## AsCdCl6Tl (P312, #149)
DFT (PBEsol) results
lowest optical phonon at the zone centre (negative if imaginary): 32.28 cm⁻¹
mean electronic relative permittivity: 4.014
long-wavelength refractive index (mean over directions): 2.003
birefringence (extraordinary less ordinary index): -0.075

## Ca2Ga3Ru (R-3m, #166)
DFT (r2SCAN) results
volume: 18.9 Å³ per atom

## CdAl4P4S (R3m)
hybrid DFT (HSE06) results
density: 2.935 g/cm³
mean distance to the nearest neighbour: 2.369 Å
lattice constant a: 3.903 Å
lattice constant c: 48.42 Å
mean distance from the S site to its 4 nearest neighbours: 2.475 Å

## CaGe2Ir (R-3m, #166)
DFT (PBEsol) results
remark: without LO-TO splitting
highest zone-center phonon: 222 cm⁻¹

## AgNi4W (F-43m, #216)
DFT (PBEsol) results
lowest optical phonon at the zone centre (negative if imaginary): 74.23 cm⁻¹
electron-phonon coupling constant λ: 0.500
electrons' mean free path at 300 K: 4.031 nm

## BLuRu3 (Pm-3m, #221), fixed HfRu3B cell
rev-vdW-DF2 results
density of states within about 0.2 eV of the Fermi level: 1.321 states/eV per atom

## ordered BaGe0.5Si0.5N2 (I-4, #82)
DFT (PBEsol) results
static dielectric constant: 19.9

## RbCdP (P63/mmc)
hybrid DFT (HSE06) results
calculated smallest direct gap: 0.850 eV

## Cl6Cs2Si (Fm-3m, #225)
DFT (PBEsol) results
bulk modulus: 12 GPa

## ordered Ga0.5Al0.5P (P-4m2, #115), under biaxial strain of -2.4% in the (110) plane
DFT (PBEsol) results
lowest optical phonon at the zone centre (negative if imaginary): 88.51 cm⁻¹
mean lattice thermal conductivity at 300 K: 39.07 W/(m K)
lattice thermal conductivity across the c axis at 300 K: 44.12 W/(m K)
lattice thermal conductivity along the c axis at 300 K: 28.98 W/(m K)
mean lattice thermal conductivity at 300 K with a single isotope of each element: 40.09 W/(m K)

## Cd3ZnSe3Te (Cm), +1.5% uniaxial strain along [100]
DFT (PBEsol) results
energy relative to the unstrained cell: 0.942 meV/atom
uniaxial stress, positive in tension: 0.724 GPa

## Al2NiSc (Cmcm, #63)
DFT (PBEsol) results
formation energy: -0.67 eV per atom